Calculated properties

| formula | space group | method | average formation energy E_f for a vacancy set [eV] |
|---|---|---|---|
| Hf8Zr2NiSb5 | I422, No. 97 | r²SCAN | 1.81 |
| Zr6Ni16Si7 | Fm-3m | r²SCAN | 1.95 |